Simulation summary

gaseous HCOOH⁺ (doublet, cation of: formic acid) was studied in ωB97X-D3(BJ), where its r_min(C–O bond) equals 1.254 Å, its max. C-O bond distance equals 1.268 Å, its distance between bonded oxygen and hydrogen atoms equals 0.981 Å and its distance between bonded carbon and hydrogen atoms equals 1.104 Å.